monoclinic WHfO₄ (No. 12) / r²SCAN / average volume per atom 11 Å3/atom
orthorhombic Mn₃Sr₄O₁₀ (No. 64) / r2SCAN+U / reduction limit V_red (vs. Li) 2.42 V / Li capacity of the first reduction step 34 mAh/g
Sr3SiO5 (I4/mcm) / HSE / theoretical band gap 5.6 eV
rhombohedral BiTlSe₂ (No. 166), (101̄4) surface plane / r2SCAN+rVV10 / surface formation energy 0.4 J m⁻²
orthorhombic BiSnLa (No. 63), (130) surface plane / r²SCAN / E_vac − E_F 3.7 eV
rhombohedral Ti₃MgO₆ (No. 148) / r2SCAN linear response / magnon velocity from linear response 117.8 km s⁻¹
tetragonal BeCu₂GeSe₄ (No. 82) / AFQMC on cohesion (against r2SCAN) / AFQMC correction to the cohesive energy 0.00 eV per atom
cubic FeCu₆O₈ (No. 225) / r2SCAN+U+rVV10 / D_calc 5.09 g/cm3 / energy relative to competing phases 100 meV per atom / DOS at the Fermi level 0.01 per eV per atom